Computed values

compound; space group; system; method; remark; result
N substituting for O, with H added, near the a-Al₂O₃/a-In₃GaZn₂O₈ interface; -; 6.9 angstroms inside the In₃GaZn₂O₈ (amorphous) from interface 1; HISS; "one site in one model; a metastable level in HSE06; includes a wider rearrangement of the stack; the same calculation in HSE06 missed its lab check"; ε(+4/+3) − E_VBM, a-In₃GaZn₂O₈ 2.03 eV
Co(CO)₄ on the Co/Si-terminated (100) surface of CoSi at an initial CH₃ coverage of 5.1 nm⁻²; -; 1.17 nm² of surface per periodic cell; r2SCAN+rVV10//rev-vdW-DF2; "the same calculation in rev-vdW-DF2 missed its lab check on clean surfaces; a pose with a barely broken bond is lower; an adsorbed state may be short-lived; it may split as it lands; the slab's lower magnetic state isn't used"; energy of adsorption (negative = exothermic) -2.16 eV
α-AlF₃(01-12) + 1 AlF₃; -; reaction Al(dmae)2* + F* + Hdmae(g) → Al(dmae)3* + HF(g) (dmae = 2-dimethylaminoethoxide) at the added Al atom (originally bonded to 5 F), simulation cell with a 1.92 nm² cross-section parallel to the surface; HSE06-D3(BJ)//r2SCAN+rVV10; not checked against measurements; ligand uptake energy (negative = exothermic) -0.24 eV
breaking of the Si-Ge bond in a cluster model of SiGe, Si(GeH₃)(SiH₃)(OH)-GeH₃, on reaction with HF₂⁻ in the aqueous phase; -; 1 M etchant, 3 more waters treated explicitly, associative channel; ωB97M-V/C-PCM//B3LYP-D4; this method missed its lab check; "ΔG_RC relative to isolated reactants (T = 25 °C) 22.3 kJ/mol; free energy of TS1 with respect to the isolated reactants at 25 °C (Si–F formation with 2 H transfers) 55.4 kJ/mol; relative Gibbs energy of intermediate 1 (adduct, 25 °C, separated reactants = 0) 33.4 kJ/mol; free energy of intermediate 2, with the bond cleaved and a new group on the centre, relative to the isolated reactants at 25 °C 42.0 kJ/mol; Gibbs free energy of the product complex relative to the separated reactants at 25 °C -74.8 kJ/mol"
ZrSiO4; I41/amd; interstitial Cl; DD-RSH-CAM; "a lower state may be missing; a charge may not be stable; the carriers may be the host's own; this method missed its lab check"; "ε(3-/2-) − E_v 7.79 eV; E_c − ε(3-/2-) 0.21 eV"
4H-carborundum; -; defect pair of an aluminum substitutional on silicon and a vanadium substitutional on silicon, 4H, q = 0, Si site with 4 C at 1.89–1.90 Å and Si site with 4 C at 1.88–1.89 Å; r2SCAN; -; "Bader atomic charge at a single C site (distance to defect centre: 1.2 Å) -2.29 e; 2-atom average QTAIM charge for the lower-valued of 2 kinds of C site 2.5 Å from the defect centre -2.79 e; 2-atom average QTAIM charge for the higher-valued of 2 kinds of C site 2.5 Å from the defect centre -2.36 e; ⟨q_Bader⟩ over 2 Si atoms at 2.7 Å from the defect centre 2.74 e; Bader atomic charge at a single C site (distance to defect centre: 3.3 Å) -2.37 e; Bader atomic charge at a single C site (distance to defect centre: 3.4 Å) -2.77 e"
the reaction cyclo[C(O)CHCH2CHCHCHCHCH]* → cyclo[C(O)CCH2CHCHCHCHCH]* + H* on Rh(100); -; -; rev-vdW-DF2; -; "length of the breaking C-H bond in the transition state 1.63 Å; absolute value of the transition-state imaginary frequency, frozen slab 792 cm⁻¹; Bader charge on the adsorbate in the transition state (net) -0.69 e; zero-point energy contribution to the forward activation barrier -0.22 eV"
ligand-exchange pathway from TiF₄ + BBr₃ to TiBrF₃ + BBr₂F in the gas phase; -; -; transition-state theory with Eckart tunneling on r2SCAN-D4//ωB97X-D3(BJ); not checked against measurements; "log₁₀ of the rate coefficient in cm³ molecule⁻¹ s⁻¹ at 100 °C in the high-pressure limit -16.4; log₁₀ of the rate coefficient in cm³ molecule⁻¹ s⁻¹ at 200 °C in the high-pressure limit -15.8; log₁₀ of the rate coefficient in cm³ molecule⁻¹ s⁻¹ at 300 °C in the high-pressure limit -15.4; log₁₀ of the rate coefficient in cm³ molecule⁻¹ s⁻¹ at 400 °C in the high-pressure limit -15.1"
tetragonal SrTiO3; I4/mcm; vanadium (V, which isn't a vacancy) on Ti's site, charge -1, spin 1, about C1 symmetry, nucleus: Ti with 6 O at 1.85 to 2.04 Å, 3.87 Å from the atom with the most spin; HSE06; some of the distortion may be the host's own; "∫(ρ↑ − ρ↓) dV over the atom's Voronoi cell 0.025 electrons; d-projected spin magnetization within the atom's PAW sphere 0.025 electrons"
aqueous cleavage of the Si-O bond of Si(OSiH3)2(CH3)-OSiH3 (a cluster model of a low-k organosilicate) by water (helped by acetic acid); -; with 3 extra explicit water molecules and 1 M etchant, via an associative route other than the lowest route identified; r2SCAN-D4/SMD//B3LYP-D4; this method missed its lab check; overall free-energy barrier ΔG‡ (25 °C, largest climb from the reactants or any earlier minimum) 91.7 kJ/mol
aluminium; Fm-3m, No. 225; randomly distributed substitutional Nb on Al sites, defect-to-lattice-site ratio 2.9:100; r2SCAN on PBEsol geometries; -; "estimated relative weight of Al states in the Fermi-level PDOS 75 %; estimated relative weight of Nb states in the Fermi-level PDOS 25 %"
the reaction SiH2I2* → SiH2I* + I* on Si-terminated Mo3Si(110) precovered with 7.4 Br per nm²; -; 1.35 nm² cell; harmonic transition-state theory on RPBE//rev-vdW-DF2; the layer rearranges into a higher form than its reference, and a lower one may exist; log10(k_rev/s⁻¹) at 300 °C, per site at unit coverages 7.4